Crystal & Case & Method & Remark & Stable charge state for E$_F$ from E$_V$ to E$_C$ in Si$_{0.5}$Ge$_{0.5}$ [e] \\
\hline
a Si dangling bond (backed by two Si and one Ge) with As in place of the Si near the interface of SiO2 on Si0.5Ge0.5(001) strained to Si & 0.8 Å into the Si0.5Ge0.5 from interface 2 & r²SCAN & one site in one model; shallow levels aren't counted & 0.00 \\